{"compound": "monoclinic Ba2CuSi2O7", "method": "DFT-r2SCAN", "average net Bader charge per Ba atom [e]": 1.65, "average net Bader charge per Cu atom [e]": 1.21, "average net Bader charge per Si atom [e]": 3.30, "average net Bader charge per O atom [e]": -1.59}
{"compound": "tetragonal SrAu2Zn4", "space_group": "P42/mnm, No. 136", "method": "DFT-r2SCAN", "partial DOS of Sr 4d states at E_F per eV and Sr atom": 0.54, "partial DOS of Au 5d states at E_F per eV and Au atom": 0.049, "partial DOS of Zn 3d states at E_F per eV and Zn atom": 0.007}
{"compound": "LaPdAl4Ge2", "space_group": "R-3m", "method": "DFT-r2SCAN", "ratio of absorption cross-section to particle volume for a small sphere suspended in water at wavelengths of 400 to 700 nm [μm²/μm³]": 13, "ratio of absorption cross-section to particle volume for a small sphere suspended in water at wavelengths of 700 to 1350 nm [μm²/μm³]": 5.1}
{"compound": "rhombohedral Ti3RuSe6", "space_group": "R-3, No. 148", "method": "DFT-r2SCAN", "formation energy [eV/atom]": -1.13}
{"compound": "tetragonal Cu2FeSiSe4", "space_group": "I-42m, No. 121", "method": "r2SCAN shifted to the HSE06 gap", "computed absorption threshold measured from the band-gap energy [eV]": 0.30, "direct-transition absorption onset at α = 10 × 10⁴ cm⁻¹ [eV]": 2.57, "direct contribution to the absorption coefficient at 589 nm [per μm]": 0.00, "maximum theoretical PV efficiency for a 0.5-micrometer-thick absorber (direct absorption only) [%]": 13.7}
{"compound": "monoclinic AgSnVO5", "space_group": "C2/c, No. 15", "method": "DFT-r2SCAN", "silver electric field gradient (V_zz) [×10²¹ V/m²]": -9.79, "EFG asymmetry (Ag)": 0.92, "tin electric field gradient (V_zz) [×10²¹ V/m²]": -17.5, "EFG asymmetry (Sn)": 0.13, "vanadium electric field gradient (V_zz) [×10²¹ V/m²]": 2.03, "EFG asymmetry (V)": 0.13}
{"compound": "orthorhombic Cu2GeTe2Se", "space_group": "Cmc21, No. 36", "method": "r2SCAN+rVV10", "centroid of the occupied Te 5s PDOS (E_F = 0) [eV]": -11.84, "occupation n_5p per Te atom": 4.5, "centroid of the occupied Te 5p PDOS (E_F = 0) [eV]": -3.38, "occupation n_4p per Se atom": 4.5, "centroid of the occupied Se 4p PDOS (E_F = 0) [eV]": -4.52}
{"compound": "KEu(SeO4)2", "space_group": "P-1", "method": "DFT-r2SCAN", "average net Bader charge per K atom [e]": 0.90, "average net Bader charge per Eu atom [e]": 2.25, "average net Bader charge per Se atom [e]": 3.00, "average net Bader charge per O atom [e]": -1.14}
{"compound": "orthorhombic Y3VB7", "space_group": "Cmcm, No. 63", "method": "DFT-r2SCAN", "saturation magnetization [T]": 0.022, "electron spin polarisation at ε_F [%]": -9}
{"compound": "tetragonal CsBa2Ni2H11", "space_group": "I4/mmm, No. 139", "method": "DFT-r2SCAN", "atomic volume [Å3/atom]": 13.9}
{"compound": "K3CuPd2F9", "space_group": "C2/m", "method": "DFT-r2SCAN", "average electron effective mass [m0]": 2.80}
{"compound": "rhombohedral K2PbSnBr6", "space_group": "R3, No. 146", "method": "r2SCAN shifted to the HSE06 gap + spin-orbit coupling", "static index of refraction (electronic only)": 2.10, "electronic part of the relative permittivity (ε_el)": 4.43, "index of refraction n for 589 nm light": 2.37, "long-wavelength birefringence": 0.027, "Δn at 589 nm": 0.045, "direct-transition absorption onset at α = 1 × 10⁴ cm⁻¹ [eV]": 1.93}